First-principles data

crystal & space group & case & theory & remark & result \\
\hline
tetragonal Ba$_{2}$MgAg$_{7}$ & P$\bar{4}$m2 & neutral point defect Mg$_\text{Ag}$ (site 5 of 5), 30 atoms per supercell & PBEsol & - & density of states N(E) averaged over approximately E$_{F}$ ± 0.4 eV 0.444 states/eV per atom \\
tetragonal SrAuCuGe$_{2}$ & I$\bar{4}$m2 & (100) surface plane, 4.3 Å thick & HSE06 & doubtful: it includes the strain energy of another functional's geometry & surface energy 0.87 J m-2 \\
Sc3Pd2 & P4/mbm & (100) surface, 7.3 Å film & BLYP & - & density of states N(E) averaged over approximately E$_{F}$ ± 0.2 eV 1.327 states/eV per atom \\
trigonal CaZn$_{7}$O$_{8}$ & P3m1 & point defect S$_\text{O}$ (site 1 of 4), dopant: S, 6.25% & HSE06 & - & theoretical max. energy gap near E$_{F}$ 2.358 eV; theoretical gap between the highest occupied and lowest unoccupied levels 2.358 eV \\